Computed values

Crystal; Case; Theory; Remark; Result
a-SiO2 with a surface OH coverage of 4.1 per nm²; "reaction BuCCH → C6H10(HO)* (in which the surface's Si-O bond parts, with what it took from the surface in brackets; BuCCH = 1-hexyne), 1.45 nm² supercell"; rev-vdW-DF2//r2SCAN+rVV10; "r2SCAN+rVV10 missed its lab check on barriers; one patch of a glass that a learned potential made; the slab has a lower form"; "activation energy from the adsorbed state 2.31 eV; transition-state energy relative to the separated reactants 1.42 eV"
Si(111), with one H on each top Si atom; etch step (*Si)SiH(OH)2 + HF(g) + H2O(g) → *SiH + H2O(g) + SiHF(OH)2(g) (HF breaking the last Si-Si back bond, with H2O as the proton's relay), 1.15 nm² cell; rev-vdW-DF2//r2SCAN+rVV10; "r2SCAN+rVV10 missed its lab check on barriers; a lower path may exist"; "activation barrier relative to the adsorbed state 1.75 eV; transition-state energy relative to the separated reactants 0.71 eV; activation energy of the reverse reaction, measured from the adsorbed products 2.46 eV"
Si0.5Ge0.5(100)-(2×1), with one F on each dimer atom; etch step (*Ge)2(*GeF)SiF + HF(g) → (*Ge)2SiF2 + *GeHF (HF breaking the Si-Ge dimer bond), at a site where one Si atom starts bonded to F at 1.59, Ge at 2.38, Ge at 2.39, Ge at 2.46 Å, 1.22 nm² cell; ωB97M-V//r2SCAN+rVV10; "r2SCAN+rVV10 missed its lab check on barriers; one random arrangement of the alloy"; "activation barrier relative to the adsorbed state 1.41 eV; transition-state energy relative to the separated reactants 0.98 eV; reverse activation energy 2.79 eV"